Calculated properties

| Compound | System | Theory | Remark | Bader charge of W (ground state) [e] | Bader charge of W (with the core hole, counting its charge) [e] |
|---|---|---|---|---|---|
| bare W(110) surface | surface W atom (bonded to 10 W, and to P of the adsorbate; level with the adsorbate-free surface's top heavy atom) beside reacted BuPO3H2 (split into C4H10O2P (on W) and OH (on W)), coverage 0.67 per nm² | r²SCAN on r²SCAN+rVV10 geometries | other products may be lower | 0.10 | -0.52 |